PBE predicts that hexagonal diamond silicon has a Voigt–Reuss–Hill shear modulus of 61.79 GPa, a Hill Young's modulus EH of 150.5 GPa, a single-crystal elastic constant C11 of 181.8 GPa, a single-crystal elastic constant C12 of 48.94 GPa and a single-crystal elastic constant C13 of 33.34 GPa. Experimentally, Si (Fd-3m) has a shear modulus of 64.1 GPa and a Young's modulus of 163 GPa. PET-OMat-S (machine-learned potential) gives Ga5AlAs6 [R3] a Voigt–Reuss–Hill shear modulus of 38.35 GPa, a Hill Young's modulus EH of 94.79 GPa, a single-crystal elastic constant C11 of 115.2 GPa, a single-crystal elastic constant C12 of 39.56 GPa, a single-crystal elastic constant C13 of 23.59 GPa and a single-crystal elastic constant C33 of 134.6 GPa.